* fourth transition state in the aqueous cleavage of the Si-O bond of Si(OH)3-OSi(OH)3 (a cluster model of SiO2) by HF with H3O⁺, 3 further explicit waters, etchant at 1 mol/L, its parts already together, associative path; at this point: Si-O breaks: B3LYP-D4/C-PCM Si(central)–O(leaving) bond length 2.215 Å, magnitude of the imaginary vibrational frequency 119 cm-1
* first intermediate in the aqueous cleavage of the Si-O bond of Si(OSiH3)(OH)2-OSiH3 (a cluster model of SiO2) by water (helped by H2PO4⁻), 3 further explicit waters, etchant at 1 mol/L, associative path; at this point: adduct: B3LYP-D4/C-PCM Si(central)–O(leaving) bond length 1.661 Å
* third transition state in the aqueous cleavage of the Si-O bond of Si(OH)2-O in the ring Si(OH)2O(Si(OH)2O)2 (a cluster model of strained SiO2) by acid hydrolysis with H3O⁺, 3 further explicit waters, etchant at 1 mol/L, associative path; at this point: Si-O breaks and H transfer: B3LYP-D4/C-PCM Si(central)–O(leaving) bond length 2.261 Å, magnitude of the imaginary vibrational frequency 117 cm-1
* gaseous Si(OMe)2(OiPr), name: isopropoxodimethoxosilicon: ωB97X-D3(BJ) Si–O distance (center to ligand) 1.642 Å, smallest ∠(O–Si–O) 108 degrees, largest angle subtended at Si by two O atoms 109 degrees